Relaxed structures from a DFT study of these cases:
- a Ga dangling bond (backed by three N) with added NH2 near the interface of SiO2 on the polar faces of GaN
- a Ga dangling bond (backed by three N) near the interface of SiO2 on the polar faces of GaN

They can include metastable forms and reference structures, such as a clean host or a free molecule. Learned potentials proposed many of the starting structures, and made any amorphous part.

A periodic cell (Ga79H7N76O73Si33, charge +2), relaxed in r2SCAN:
268
Lattice="11.4786 0 0 -0.4415 11.4701 0 0.483 -0.349 25.1699" pbc="T T T"
N 2.274 8.894 0.449
N 8.438 7.252 0.505
N 4.568 11.16 0.601
N 9.352 4.23 0.713
N 3.195 5.784 0.74
N 0.091 6.53 0.73
N 5.389 8.054 0.697
N 6.222 4.933 0.76
N 10.685 9.614 0.827
N 7.696 10.391 0.832
N 1.866 0.511 0.852
N 10.287 1.235 0.912
N 7.169 1.971 0.899
N 0.986 3.52 0.864
N 4.081 2.776 0.981
Ga 10.224 7.787 1.243
Ga 4.049 9.396 1.205
Ga 3.697 0.931 1.337
Ga 7.988 5.486 1.258
Ga 1.852 7.111 1.267
Ga 7.177 8.592 1.316
Ga 1.001 10.142 1.313
Ga 6.735 0.154 1.368
Ga 8.948 2.478 1.429
Ga 11.092 4.788 1.356
Ga 4.971 6.251 1.38
Ga 0.537 1.75 1.491
Ga 5.856 3.234 1.521
Ga 2.736 4.049 1.451
Ga 9.424 10.934 1.483
N 10.216 7.831 3.246
N 4.064 9.369 3.223
N 6.723 0.168 3.343
N 3.654 0.941 3.336
N 11.112 4.774 3.327
N 8.03 5.553 3.262
N 4.953 6.308 3.343
N 1.867 7.096 3.273
N 7.16 8.586 3.281
N 0.991 10.122 3.285
N 0.554 1.727 3.422
N 8.918 2.489 3.392
N 5.841 3.242 3.446
N 2.739 4.032 3.402
N 9.384 10.892 3.417
Ga 1.886 0.429 3.949
Ga 0.076 6.576 3.883
Ga 8.475 7.316 3.934
Ga 5.388 8.111 3.911
Ga 2.321 8.875 3.916
Ga 10.711 9.592 3.939
Ga 10.254 1.218 4.002
Ga 7.161 1.944 4
Ga 4.063 2.723 3.99
Ga 0.959 3.523 3.981
Ga 9.338 4.292 3.954
Ga 6.294 5.045 3.969
Ga 3.183 5.827 3.955
Ga 7.603 10.364 3.963
Ga 4.519 11.128 3.951
N 1.874 0.436 5.917
N 7.138 1.962 5.949
N 0.956 3.509 5.931
N 9.331 4.299 5.919
N 6.285 5.051 5.937
N 0.073 6.575 5.873
N 8.469 7.334 5.914
N 5.401 8.114 5.909
N 2.324 8.887 5.897
N 10.719 9.609 5.907
N 7.598 10.371 5.934
N 4.518 11.132 5.935
N 10.249 1.213 5.957
N 4.061 2.737 5.966
N 3.19 5.82 5.971
Ga 3.63 0.931 6.548
Ga 0.552 1.706 6.532
Ga 8.905 2.499 6.518
Ga 2.712 3.999 6.492
Ga 11.104 4.786 6.511
Ga 4.999 6.34 6.52
Ga 1.819 7.126 6.456
Ga 10.229 7.849 6.542
Ga 9.376 10.873 6.526
Ga 6.725 0.178 6.572
Ga 5.845 3.267 6.556
Ga 8.03 5.572 6.6
Ga 7.163 8.604 6.587
Ga 4.081 9.363 6.582
Ga 0.988 10.14 6.559
N 8.884 2.501 8.45
N 1.834 7.12 8.447
N 6.729 0.19 8.544
N 3.633 0.956 8.518
N 0.571 1.702 8.497
N 5.832 3.294 8.526
N 2.685 4.036 8.529
N 11.101 4.761 8.463
N 10.235 7.857 8.508
N 1.009 10.149 8.544
N 9.39 10.868 8.48
N 7.995 5.584 8.583
N 4.965 6.331 8.569
N 7.16 8.6 8.576
N 4.088 9.355 8.585
Ga 3.165 5.842 8.682
Ga 10.226 1.223 8.997
Ga 4.065 2.758 9.047
Ga 7.15 1.995 9.147
Ga 0.896 3.479 9.123
Ga 9.325 4.263 9.107
Ga 0.071 6.55 9.055
Ga 1.889 0.457 9.203
Ga 8.501 7.352 9.249
Ga 2.297 8.857 9.171
Ga 10.723 9.628 9.168
Ga 7.642 10.394 9.172
Ga 4.524 11.173 9.15
Ga 6.249 5.041 9.278
Ga 5.427 8.093 9.255
N 10.203 1.266 10.877
N 0.107 6.506 10.927
N 3.995 2.86 10.964
N 9.314 4.242 11.022
N 7.105 2.017 11.108
N 2.323 8.82 11.143
N 7.708 10.427 11.127
N 1.948 0.504 11.245
N 0.891 3.432 11.172
N 10.799 9.652 11.157
N 4.512 11.195 11.151
N 6.184 5.051 11.315
N 8.536 7.361 11.259
N 5.436 8.092 11.295
Ga 2.636 4.027 11.486
Ga 11.048 4.794 11.63
Ga 4.08 9.39 11.555
Ga 9.507 10.993 11.636
Ga 6.783 0.217 11.738
Ga 0.407 1.582 11.707
Ga 8.906 2.479 11.697
Ga 3.746 1.106 11.773
Ga 5.744 3.196 11.78
Ga 8.053 5.519 11.784
Ga 10.377 7.83 11.755
Ga 1.603 7.192 11.94
Ga 7.259 8.693 11.934
Ga 1.081 10.182 11.892
N 3.015 5.797 12.106
Ga 5 6.369 12.177
O 11.061 0.383 13.136
H 2.946 5.617 13.127
O 4.849 2.09 13.195
N 0.203 7.747 13.251
O 11.052 5.126 13.408
O 6.724 0.026 13.501
O 9.097 2.076 13.457
O 8.357 5.166 13.511
O 1.628 10.048 13.626
O 7.317 9.039 13.714
H 0.318 8.577 13.824
H 0.024 6.962 13.869
O 5.043 6.423 13.989
Si 9.952 0.967 14.256
Si 9.73 5.236 14.334
Si 7.124 10.486 14.432
O 3.145 8.067 14.653
O 8.619 11.142 14.677
Si 4.905 2.481 14.812
O 6.072 3.622 14.884
Si 2.49 9.554 14.896
O 3.723 10.589 14.947
O 3.4 3.04 15.111
O 2.799 5.56 15.145
O 9.759 6.648 15.186
Si 3.977 6.744 15.163
O 9.836 4.064 15.405
O 10.751 1.607 15.502
O 5.272 1.281 15.807
O 0.908 3.639 15.815
O 6.229 10.439 15.793
Si 2.453 4.125 15.879
O 7.452 5.784 15.983
Si 4.786 11.14 16.041
Si 10.881 3.102 16.141
Si 6.808 4.287 16.194
O 1.624 9.492 16.24
Si 8.658 6.844 16.37
O 4.683 6.884 16.63
O 8.359 8.44 16.567
O 7.812 3.204 16.845
O 10.613 9.824 16.835
O 5.599 4.521 17.248
O 2.81 4.262 17.41
Si 0.605 9.552 17.49
Si 9.131 9.574 17.464
O 4.206 10.772 17.495
O 10.34 3.093 17.677
O 8.237 10.912 17.685
O 9.199 6.366 17.822
Si 5.296 5.983 17.888
Si 8.767 3.101 18.169
O 0.631 8.138 18.297
O 1.046 10.767 18.478
O 6.676 6.456 18.634
Si 2.832 4.869 18.899
Si 8.046 0.187 19.01
O 8.475 1.735 18.953
O 4.145 5.824 19.005
Si 8.195 5.948 19.038
O 9.456 9.088 18.981
Si 4.457 11.2 19.047
O 6.463 0.061 19.112
O 8.356 4.334 19.148
O 1.51 5.756 19.156
O 4.085 1.103 19.326
Si 1.043 7.241 19.596
O 2.942 3.586 19.835
Si 1.248 -0.18 20.01
O 4.027 9.963 20.016
O 1.705 1.35 20.26
Si 3.175 2.061 20.273
O 2.308 7.953 20.296
Si 9.508 10.026 20.319
O 8.181 10.934 20.344
O 10.727 11.082 20.347
O 8.646 6.627 20.423
O 11.279 7.039 20.633
Si 2.871 9.316 20.961
O 1.663 10.387 21.033
Si 9.828 7.321 21.287
O 9.623 8.917 21.469
O 3.956 2.241 21.673
O 5.322 0.073 22.323
O 3.241 8.938 22.502
Si 4.823 1.515 22.809
O 9.662 6.739 22.819
O 5.729 8.989 23.418
O 4.889 4.478 23.538
O 1.083 7.691 23.527
O 6.044 2.263 23.584
O 9.741 2.258 23.636
O 11.059 4.603 23.564
O 2.304 5.082 23.579
O 1.103 1.238 23.742
O 8.346 4.456 23.65
O 6.964 6.594 23.656
O 7.772 -0.214 23.8
O 4.27 6.931 23.815
Si 2.259 8.737 23.791
O 8.334 8.665 23.794
Ga 5.587 10.732 23.759
O 9.903 10.689 23.825
Ga 0.737 5.936 23.927
Si 8.524 7.078 23.92
O 1.627 10.243 23.875
O 3.687 1.077 23.957
Ga 6.587 4.035 23.964
Ga 10.836 0.931 24.096
Si 9.771 3.799 24.053
Si 3.756 5.413 24.104
Si 5.725 7.586 24.089
Si 8.433 10.198 24.222
Si 2.296 0.323 24.256
H 7.621 1.594 25.042
H 1.487 3.125 25.009
H 11.112 9.386 24.979
H 4.633 2.462 25.134

A periodic cell (Ga79H7N76O73Si33, charge +2), relaxed in r2SCAN:
268
Lattice="11.4786 0 0 -0.4415 11.4701 0 0.483 -0.349 25.1699" pbc="T T T"
N 2.272 8.883 0.447
N 8.437 7.246 0.495
N 4.568 11.147 0.603
N 9.352 4.224 0.709
N 3.195 5.772 0.729
N 0.091 6.518 0.727
N 5.386 8.046 0.691
N 6.22 4.923 0.758
N 10.683 9.602 0.828
N 7.694 10.38 0.824
N 1.859 0.495 0.861
N 10.285 1.227 0.912
N 7.165 1.963 0.903
N 0.982 3.509 0.861
N 4.081 2.767 0.983
Ga 10.224 7.775 1.245
Ga 4.047 9.384 1.214
Ga 3.695 0.922 1.341
Ga 7.986 5.479 1.259
Ga 1.852 7.099 1.27
Ga 7.172 8.582 1.317
Ga 0.999 10.126 1.324
Ga 6.734 0.145 1.371
Ga 8.944 2.471 1.43
Ga 2.733 4.039 1.448
Ga 11.091 4.778 1.365
Ga 4.968 6.243 1.38
Ga 0.534 1.743 1.5
Ga 5.852 3.227 1.534
Ga 9.421 10.924 1.482
N 10.214 7.818 3.246
N 4.058 9.356 3.228
N 6.719 0.158 3.343
N 3.651 0.935 3.338
N 11.111 4.766 3.332
N 8.021 5.544 3.261
N 4.949 6.299 3.331
N 1.864 7.086 3.262
N 7.153 8.576 3.28
N 0.989 10.108 3.291
N 0.55 1.722 3.427
N 8.913 2.482 3.39
N 2.734 4.024 3.389
N 9.378 10.883 3.414
N 5.834 3.238 3.455
Ga 1.882 0.419 3.948
Ga 0.082 6.569 3.896
Ga 8.47 7.307 3.933
Ga 5.381 8.092 3.925
Ga 2.317 8.854 3.929
Ga 10.704 9.582 3.937
Ga 10.248 1.21 4.002
Ga 7.154 1.937 3.999
Ga 4.05 2.723 4.003
Ga 0.965 3.519 3.993
Ga 9.332 4.286 3.951
Ga 6.282 5.045 3.983
Ga 3.179 5.817 3.957
Ga 7.598 10.352 3.964
Ga 4.513 11.118 3.951
N 1.866 0.424 5.912
N 7.131 1.953 5.947
N 0.965 3.508 5.94
N 9.32 4.294 5.914
N 3.185 5.813 5.927
N 0.083 6.57 5.884
N 8.464 7.327 5.91
N 5.39 8.089 5.921
N 2.317 8.863 5.907
N 10.707 9.601 5.902
N 7.589 10.358 5.933
N 4.51 11.125 5.933
N 10.242 1.204 5.955
N 4.042 2.743 5.978
N 6.264 5.055 5.95
Ga 3.622 0.93 6.536
Ga 0.549 1.705 6.52
Ga 8.898 2.494 6.51
Ga 5.834 3.264 6.546
Ga 11.099 4.778 6.499
Ga 1.849 7.083 6.511
Ga 10.226 7.838 6.533
Ga 0.98 10.124 6.543
Ga 9.367 10.864 6.524
Ga 6.718 0.168 6.563
Ga 2.714 4.044 6.553
Ga 8.016 5.567 6.595
Ga 4.942 6.318 6.582
Ga 7.151 8.587 6.585
Ga 4.076 9.349 6.574
N 8.877 2.495 8.443
N 11.086 4.746 8.449
N 6.724 0.179 8.539
N 3.622 0.943 8.51
N 0.556 1.694 8.486
N 5.828 3.284 8.518
N 1.846 7.095 8.472
N 10.218 7.852 8.499
N 0.987 10.144 8.524
N 9.375 10.859 8.482
N 2.685 4.067 8.553
N 7.993 5.581 8.582
N 4.928 6.316 8.591
N 7.153 8.591 8.582
N 4.086 9.347 8.58
Ga 10.214 1.216 8.985
Ga 4.047 2.76 9.007
Ga 0.063 6.541 9.015
Ga 7.143 1.986 9.123
Ga 0.9 3.476 9.089
Ga 9.318 4.257 9.099
Ga 2.281 8.855 9.131
Ga 4.517 11.162 9.127
Ga 1.868 0.446 9.171
Ga 6.24 5.043 9.247
Ga 3.145 5.868 9.17
Ga 5.42 8.068 9.241
Ga 10.71 9.615 9.155
Ga 7.629 10.382 9.174
Ga 8.494 7.347 9.254
N 10.186 1.251 10.87
N 3.992 2.813 10.941
N 0.056 6.481 10.887
N 9.301 4.231 11.021
N 7.103 2 11.087
N 2.303 8.851 11.106
N 7.687 10.413 11.143
N 4.506 11.176 11.144
N 1.914 0.485 11.218
N 0.885 3.414 11.167
N 10.781 9.635 11.154
N 6.19 5.032 11.301
N 3.08 5.87 11.252
N 8.524 7.364 11.285
N 5.42 8.064 11.316
Ga 2.639 4.041 11.361
Ga 4.066 9.367 11.518
Ga 11.044 4.772 11.608
Ga 9.493 10.977 11.621
Ga 6.766 0.213 11.724
Ga 3.706 1.071 11.677
Ga 0.394 1.581 11.682
Ga 8.895 2.469 11.682
Ga 5.74 3.185 11.703
Ga 10.393 7.808 11.748
Ga 8.045 5.513 11.778
Ga 1.644 7.141 11.756
Ga 1.06 10.165 11.868
Ga 4.862 6.289 12.015
Ga 7.225 8.681 11.953
O 11.042 0.377 13.132
O 4.843 2.151 13.192
N 0.317 7.664 13.183
O 11.083 5.072 13.403
O 6.699 0.146 13.508
O 9.094 2.098 13.456
O 8.389 5.196 13.514
O 1.581 10.066 13.623
O 7.141 9.092 13.737
H 0.154 6.842 13.757
H 0.46 8.46 13.794
O 4.532 5.983 13.869
Si 9.928 0.961 14.232
Si 9.769 5.242 14.322
H 3.938 4.423 14.435
Si 7.052 10.561 14.429
O 3.246 8.162 14.558
Si 5.055 2.532 14.746
O 8.579 11.143 14.654
O 6.262 3.593 14.835
O 3.614 3.605 14.945
Si 2.481 9.598 14.861
O 3.663 10.688 14.953
Si 3.817 6.758 15.134
O 9.819 6.66 15.172
O 9.866 4.092 15.43
O 10.713 1.586 15.504
O 2.485 5.802 15.451
O 0.931 3.544 15.8
O 6.173 10.607 15.81
O 5.061 1.404 15.855
Si 2.332 4.285 15.983
O 7.507 5.806 15.962
Si 10.861 3.067 16.142
Si 4.703 11.231 16.064
Si 6.903 4.302 16.175
O 1.659 9.428 16.226
Si 8.72 6.866 16.352
O 4.723 6.877 16.494
O 8.396 8.456 16.545
O 10.649 9.836 16.814
O 7.857 3.212 16.873
O 5.615 4.527 17.136
Si 9.166 9.593 17.444
O 2.812 4.098 17.463
Si 0.635 9.538 17.473
O 4.148 10.841 17.513
O 10.37 3.077 17.692
O 8.272 10.932 17.669
Si 5.323 5.992 17.782
O 9.234 6.374 17.808
Si 8.8 3.103 18.204
O 0.637 8.127 18.285
O 1.087 10.759 18.451
O 6.692 6.443 18.559
Si 2.864 4.854 18.909
O 4.155 5.836 18.881
Si 8.068 0.179 19.004
O 8.482 1.737 18.975
Si 8.214 5.967 19.016
O 9.483 9.097 18.956
Si 4.908 -0.252 19.071
O 6.484 0.031 19.079
O 1.543 5.752 19.113
O 8.392 4.354 19.157
O 4.148 1.144 19.377
Si 1.051 7.23 19.582
O 3.01 3.627 19.906
Si 1.272 -0.168 19.977
O 4.03 9.967 20.015
O 1.731 1.367 20.208
Si 3.199 2.078 20.31
O 2.307 7.955 20.286
Si 9.541 10.029 20.299
O 8.202 10.92 20.332
O 10.745 11.105 20.294
O 8.636 6.672 20.393
O 11.28 6.996 20.602
Si 2.87 9.318 20.963
O 1.67 10.401 21.015
Si 9.839 7.319 21.274
O 9.687 8.922 21.445
O 3.925 2.232 21.732
O 5.332 0.068 22.324
O 3.234 8.936 22.498
Si 4.823 1.496 22.84
O 9.649 6.731 22.793
O 5.73 8.979 23.405
O 4.899 4.482 23.52
O 1.09 7.672 23.514
O 6.039 2.254 23.605
O 9.753 2.254 23.627
O 8.344 4.443 23.641
O 11.051 4.605 23.552
O 2.31 5.067 23.564
O 1.111 1.224 23.738
O 6.964 6.592 23.65
O 7.772 -0.222 23.792
O 4.265 6.927 23.806
Si 2.257 8.724 23.797
O 8.346 8.664 23.769
Ga 5.588 10.718 23.768
O 9.903 10.689 23.817
Ga 0.745 5.919 23.934
Si 8.523 7.076 23.912
O 1.617 10.227 23.872
O 3.697 1.035 23.982
Ga 6.587 4.03 23.976
Ga 10.842 0.928 24.103
Si 9.772 3.794 24.051
Si 3.759 5.404 24.097
Si 5.721 7.579 24.086
Si 8.435 10.193 24.218
Si 2.292 0.302 24.268
H 7.611 1.59 25.046
H 1.479 3.11 25.006
H 11.115 9.376 24.98
H 4.646 2.454 25.138

A periodic cell (Ga79H7N76O73Si33, charge +2), relaxed in HSE06:
268
Lattice="11.4786 0 0 -0.4415 11.4701 0 0.483 -0.349 25.1699" pbc="T T T"
N 8.445 7.246 0.523
N 2.288 8.886 0.457
N 4.578 11.148 0.617
N 9.365 4.225 0.72
N 3.207 5.772 0.733
N 0.103 6.52 0.736
N 5.396 8.047 0.705
N 6.231 4.92 0.761
N 10.696 9.602 0.842
N 1.875 0.497 0.865
N 10.296 1.228 0.924
N 7.178 1.964 0.911
N 0.993 3.511 0.868
N 7.706 10.383 0.858
N 4.09 2.763 0.979
Ga 4.057 9.385 1.222
Ga 3.705 0.922 1.35
Ga 7.994 5.473 1.266
Ga 1.865 7.1 1.272
Ga 10.238 7.775 1.258
Ga 7.181 8.582 1.33
Ga 1.014 10.128 1.323
Ga 6.742 0.15 1.381
Ga 8.957 2.472 1.436
Ga 2.745 4.037 1.446
Ga 11.105 4.78 1.371
Ga 4.979 6.24 1.378
Ga 0.548 1.744 1.5
Ga 5.859 3.225 1.529
Ga 9.439 10.927 1.494
N 4.067 9.357 3.233
N 6.727 0.162 3.35
N 3.66 0.933 3.341
N 11.126 4.768 3.338
N 8.034 5.539 3.27
N 4.959 6.297 3.327
N 1.875 7.086 3.266
N 10.229 7.816 3.26
N 7.164 8.574 3.291
N 1.002 10.109 3.296
N 0.564 1.722 3.428
N 8.927 2.482 3.396
N 5.844 3.234 3.448
N 2.745 4.022 3.388
N 9.396 10.885 3.426
Ga 0.098 6.566 3.903
Ga 8.483 7.303 3.932
Ga 5.386 8.089 3.918
Ga 2.326 8.852 3.93
Ga 10.72 9.582 3.94
Ga 1.893 0.42 3.951
Ga 10.266 1.215 4.004
Ga 7.165 1.941 3.999
Ga 4.062 2.721 3.998
Ga 0.978 3.517 3.996
Ga 9.351 4.283 3.954
Ga 6.289 5.039 3.974
Ga 3.191 5.814 3.954
Ga 7.609 10.358 3.953
Ga 4.52 11.118 3.953
N 1.876 0.424 5.915
N 7.145 1.957 5.945
N 0.974 3.506 5.942
N 9.347 4.288 5.919
N 6.271 5.045 5.936
N 3.196 5.809 5.918
N 0.099 6.566 5.902
N 8.477 7.321 5.915
N 5.388 8.086 5.908
N 2.323 8.856 5.911
N 10.721 9.6 5.912
N 7.601 10.367 5.918
N 4.515 11.125 5.934
N 10.261 1.21 5.96
N 4.055 2.736 5.962
Ga 6.724 0.172 6.549
Ga 3.629 0.936 6.542
Ga 0.57 1.707 6.535
Ga 8.91 2.492 6.51
Ga 5.835 3.257 6.546
Ga 2.732 4.035 6.546
Ga 11.121 4.773 6.517
Ga 1.874 7.075 6.519
Ga 10.242 7.835 6.522
Ga 7.148 8.596 6.537
Ga 1.001 10.126 6.541
Ga 9.377 10.872 6.502
Ga 8.022 5.545 6.563
Ga 4.953 6.309 6.572
Ga 4.08 9.35 6.568
N 8.89 2.495 8.448
N 6.729 0.181 8.519
N 3.623 0.947 8.51
N 0.583 1.695 8.506
N 5.826 3.27 8.511
N 2.706 4.054 8.504
N 11.118 4.756 8.49
N 8.001 5.542 8.545
N 1.877 7.075 8.491
N 10.227 7.854 8.524
N 7.138 8.61 8.514
N 1.01 10.141 8.534
N 9.385 10.875 8.461
N 4.95 6.304 8.567
N 4.079 9.349 8.574
Ga 10.238 1.227 8.981
Ga 0.104 6.551 8.997
Ga 7.143 1.984 9.117
Ga 4.037 2.768 9.052
Ga 0.969 3.478 9.131
Ga 9.339 4.249 9.089
Ga 8.429 7.328 9.111
Ga 2.292 8.839 9.143
Ga 10.725 9.658 9.1
Ga 7.634 10.389 9.134
Ga 4.518 11.172 9.111
Ga 1.894 0.441 9.201
Ga 6.243 5.019 9.232
Ga 3.182 5.802 9.191
Ga 5.417 8.066 9.198
N 10.211 1.25 10.865
N 3.986 2.812 10.947
N 0.07 6.574 10.949
N 9.343 4.237 11.044
N 7.116 1.992 11.079
N 0.902 3.444 11.149
N 8.43 7.341 11.112
N 10.777 9.635 11.15
N 7.706 10.412 11.088
N 4.5 11.178 11.106
N 3.153 5.812 11.177
N 5.431 8.085 11.235
N 2.304 8.814 11.152
N 1.926 0.447 11.295
N 6.229 5.006 11.288
Ga 10.213 7.854 11.308
Ga 11.094 4.793 11.508
Ga 4.085 9.376 11.473
Ga 9.483 10.99 11.63
Ga 6.766 0.197 11.688
Ga 3.744 1.094 11.722
Ga 0.418 1.6 11.66
Ga 8.904 2.444 11.667
Ga 5.722 3.159 11.722
Ga 8.049 5.514 11.722
Ga 1.788 7.032 11.694
Ga 2.692 3.991 11.789
Ga 7.208 8.685 11.867
Ga 1.051 10.115 11.947
Ga 4.905 6.305 11.967
O 10.959 0.323 13.134
O 4.905 2.087 13.187
H 2.622 3.91 13.321
O 6.644 -0.139 13.428
O 9.026 2.05 13.438
O 8.69 5.483 13.41
O 11.312 5.616 13.408
N 0.909 6.525 13.599
O 7.397 8.966 13.652
O 1.385 9.639 13.681
O 4.825 6.313 13.8
H 0.531 7.355 14.062
Si 9.86 0.927 14.239
H 1.565 6.072 14.265
Si 9.89 5.487 14.411
Si 7.073 10.38 14.384
O 8.5 11.141 14.705
Si 5.027 2.421 14.796
O 3.086 7.967 14.778
O 6.192 3.577 14.867
Si 2.374 9.433 14.939
O 3.554 10.545 14.932
Si 3.97 6.64 15.123
O 10.117 4.13 15.175
O 3.588 2.955 15.306
O 2.793 5.473 15.302
O 9.923 6.785 15.357
O 10.672 1.59 15.47
O 5.402 1.155 15.7
O 6.108 10.23 15.689
O 1.025 3.46 15.762
O 7.597 5.757 15.919
Si 2.544 3.986 15.963
Si 4.728 11.041 15.967
Si 10.959 3.068 16.062
Si 6.907 4.269 16.159
O 1.573 9.447 16.316
Si 8.69 6.882 16.444
O 4.808 6.779 16.522
O 8.311 8.446 16.614
O 7.969 3.228 16.764
O 10.559 9.837 16.857
O 5.715 4.474 17.231
O 2.747 4.131 17.517
Si 0.537 9.548 17.537
Si 9.08 9.602 17.487
O 4.21 10.781 17.467
O 10.412 3.17 17.587
O 8.148 10.91 17.673
Si 5.344 5.931 17.843
O 9.222 6.385 17.875
Si 8.856 3.112 18.127
O 0.555 8.135 18.34
O 0.971 10.772 18.51
O 6.703 6.418 18.615
O 8.555 1.74 18.886
Si 2.831 4.861 18.943
O 4.162 5.799 18.922
Si 4.877 -0.221 19.013
Si 8.02 0.224 18.998
O 9.416 9.135 18.999
O 6.433 0.167 19.107
O 8.409 4.316 19.122
Si 8.211 5.926 19.068
O 1.536 5.787 19.19
O 4.036 1.14 19.279
Si 1.03 7.261 19.628
O 2.956 3.633 19.948
Si 1.217 -0.155 20.038
O 4.014 10.019 19.998
O 1.679 1.38 20.251
Si 3.159 2.073 20.285
O 2.296 8.01 20.28
Si 9.471 10.055 20.345
O 8.154 10.979 20.334
O 10.704 11.093 20.409
O 8.645 6.601 20.451
O 11.271 7.053 20.669
Si 2.873 9.36 20.959
O 1.669 10.434 21.043
Si 9.814 7.328 21.313
O 9.569 8.92 21.467
O 3.96 2.184 21.673
O 5.354 0.06 22.348
O 3.243 8.953 22.489
Si 4.831 1.491 22.822
O 9.655 6.753 22.838
O 5.734 8.98 23.425
O 4.92 4.515 23.516
O 1.124 7.67 23.531
O 6.028 2.27 23.591
O 9.77 2.261 23.642
O 11.059 4.615 23.568
O 2.326 5.067 23.578
O 8.356 4.446 23.66
O 6.969 6.593 23.672
O 7.782 -0.221 23.835
O 1.114 1.212 23.757
O 4.266 6.944 23.825
Si 2.286 8.724 23.799
O 8.331 8.663 23.824
Ga 5.6 10.718 23.788
Ga 0.763 5.92 23.94
Si 8.522 7.078 23.948
O 1.642 10.223 23.892
O 9.904 10.682 23.852
O 3.696 1.048 23.964
Ga 6.596 4.033 23.971
Ga 10.846 0.924 24.112
Si 9.784 3.8 24.063
Si 3.772 5.414 24.102
Si 5.729 7.583 24.102
Si 2.306 0.302 24.273
Si 8.439 10.192 24.257
H 1.487 3.111 25.015
H 11.125 9.375 24.997
H 7.631 1.583 25.056
H 4.651 2.437 25.134
